a mean-field microkinetic model on RPBE//rev-vdW-DF2 (worse than guessing on published processes) run on Mo(C6H6)2/O2 thermal ALD process for Mo on Mo(111), doses: 10 Pa for 2 s then 100 Pa for 10 s, with 5 s purges (remark: this model missed its lab check; the growth of metal is probably false, as such processes give oxides; the model has no sink for the precursor's carbon, so any that stays limits growth; saturation is unsure, as dense layers rebuild the surface; no growth of Mo, with solid Mo4O11 favoured; that may be false, as this functional puts deposition too far uphill) finished: net Mo growth per cycle (100 °C) = 0.00 atoms/nm², net Mo growth per cycle (200 °C) = 0.00 atoms/nm², net Mo growth per cycle (300 °C) = 0.00 atoms/nm², net Mo growth per cycle (400 °C) = 0.00 atoms/nm²
a mean-field microkinetic model on optB88-vdW//rev-vdW-DF2 (worse than guessing on published processes) run on thermal ALD of MoSi2 by sequential MoOCl4, then SiCl4, then H2 exposures on Mo/Si-terminated tetragonal-phase MoSi2(110), doses: 10 Pa for 2 s then 100 Pa for 10 s then 100 Pa for 10 s, with 5 s purges (remark: this model missed its lab check; no growth of MoSi2, with solid MoO2 favoured; that may be false, as this functional puts deposition too far uphill) finished: net Mo growth per cycle (400 °C) = 0.00 atoms/nm², net Si growth per cycle (400 °C) = 0.00 atoms/nm²